PBE0-D3(BJ) predicts that the gas-phase reaction [InCl2(NMe2)]2 → 2 InCl2(NMe2) (remark: not checked against measurements) has a dissociation enthalpy at 298 K of 242.0 kJ/mol and a reaction entropy at 298 K and 1 bar of 224 J/(mol K).
ωB97M(2)//PBE0-D3(BJ) gives the gas-phase reaction [NbI5]2 → 2 NbI5 (remark: not checked against measurements) a dissociation enthalpy at 298 K of 86.0 kJ/mol.
ωB97M(2)//PBE0-D3(BJ) predicts that the gas-phase reaction [Pb(NEtMe)2]2 → 2 Pb(NEtMe)2 (remark: not checked against measurements) has a dissociation enthalpy at 298 K of 140.6 kJ/mol.
PBE0-D3(BJ) gives the gas-phase reaction [Hf(NHMe)4]2 → 2 Hf(NHMe)4 (remark: not checked against measurements) a dissociation enthalpy at 298 K of 155.4 kJ/mol and a reaction entropy at 298 K and 1 bar of 261 J/(mol K).